Simulation summary

[r2SCANh] F6OsRb (space group R-3), in the KOsF6 lattice: magnetic moment = 0.38 μB/atom
[N12] CoCs2Ni2S4 (space group Fmmm): magnetic moment = 0.11 μB/atom
[LDA (VWN)] vanadium ditelluride (space group P-3m1): magnetic moment = 0.35 μB/atom
[DFT (r2SCAN)] Al3MnRh2 (space group P4/mmm): magnetic moment = 0.44 μB/atom
[DFT (r2SCAN)] AlNi2Pd (space group P4/mmm), uniaxially strained by -1% along [001]: magnetic moment = 0.21 μB/atom
[DFT (r2SCAN)] manganese disulfide (space group R-3m): magnetic moment = 1.00 μB/atom
[r2SCAN+SOC] AlCu2V (space group Fm-3m): magnetic moment = 0.43 μB/atom
[hybrid DFT (HSE06)] SSeTe2V2 (space group P3m1): magnetic moment = 0.44 μB/atom
[TM] Pd2Fe7 (space group P-31m), on the lattice of Co2Fe7: magnetic moment = 0.69 μB/atom
[HSE12s] Co9CuPd2 (space group Immm) (remark: doubtful: the cell isn't fully relaxed): magnetic moment = 1.78 μB/atom
[hybrid DFT (HSE06)] Lu3MoO6 (space group R-3), in the Y3MoO6 lattice: magnetic moment = 0.30 μB/atom
[HSE06+D3(BJ)] Nb2ReS8Zr (space group P3m1), biaxial ε_∥ = +1.6%, (0001) plane: magnetic moment = 0.13 μB/atom
[WC] V3Zn (space group Pm-3n), in the V3Au lattice: magnetic moment = 0.35 μB/atom
[DFT-PBEsol] Co4HfGa3 (space group Im-3m): magnetic moment = 0.10 μB/atom
[WC] Au3Cr (space group Pm-3m): magnetic moment = 1.12 μB/atom
[mTASK] ILiNi2O6 (space group R3): magnetic moment = 0.00 μB/atom
[rVV10] LaNi2 (space group Fd-3m), in the LaRh2 lattice: magnetic moment = 0.00 μB/atom
[DFT-PBEsol] Co2GaTa (space group I4/mmm): magnetic moment = 0.48 μB/atom
[hybrid DFT (HSE06)] Nb3Fe2Pd (space group P4/mmm): magnetic moment = 0.70 μB/atom
[PBEsol+SOC] Co2Ni (space group P-3m1): magnetic moment = 1.29 μB/atom
[WC] hexagonal FeGe (space group P6/mmm), +3% biaxial strain in the (10-10) plane: magnetic moment = 0.74 μB/atom [experiment: unstrained FeGe (B20, P213): saturation moment per atom 0.5 μB (bulk, field-saturated helimagnet)]
[mBEEF] CoNi5 (space group P4/mmm), +1.6% strain along [110], no Poisson relaxation: magnetic moment = 0.93 μB/atom
[DFT-PBEsol] Br2CoF2K2 (space group C2/m), biaxial ε_∥ = +2%, (001) plane: magnetic moment = 0.43 μB/atom
[DFT (r2SCAN)] CdTi3Zn2 (space group Cmmm): magnetic moment = 0.48 μB/atom